DFT results

With r²SCAN+rVV10//rev-vdW-DF2, we obtain for SiCl4 on Ru(0001) (remark: the same calculation in rev-vdW-DF2 missed its lab check on binding energies) an adsorption Gibbs free energy ΔG_ads(T, p) at T = 200 °C and p = 10 Pa, harmonic approximation of 0.33 eV, an adsorption Gibbs free energy ΔG_ads(T, p) at T = 300 °C and p = 10 Pa, harmonic approximation of 0.57 eV and an adsorption Gibbs free energy ΔG_ads(T, p) at T = 400 °C and p = 10 Pa, harmonic approximation of 0.80 eV.